compound & space group & system & method & remark & result \\
\hline
hexagonal silicon monotelluride & P63mc & - & r2SCAN & doubtful: it includes the strain energy of another functional's geometry & structural energy difference relative to the Cmc21 form 508.3 meV per atom \\
PtGe & P63/mmc & on the lattice of NiGe & PBEsol & - & DOS within ~0.2 eV of E_F 0.267 states/eV per atom \\
rhombohedral ordered Hg0.4Mg0.6S0.8Se0.2 & R3m & - & SevenNet-0 (machine-learned potential) & - & B_0 48 GPa \\
trigonal ordered Mg0.25Cd0.75S0.25Se0.75 & P3m1 & -4.5% biaxial (0001) strain at constant perpendicular cell length & r²SCAN+rVV10 & - & effective mass of electrons 0.15 m_e \\